First-principles data

Formula, System, Functional, E_b for (In_Hf–Sn_Hf)′ formed from In_Hf′ + Sn_Hf^× (positive means attraction) [eV], E_b for (In_Hf–Sn_Hf)′′′ formed from In_Hf′ + Sn_Hf′′ (positive means attraction) [eV]
monoclinic HfO2, Sn_Hf–In_Hf pair, r2SCAN, 0.06, -0.22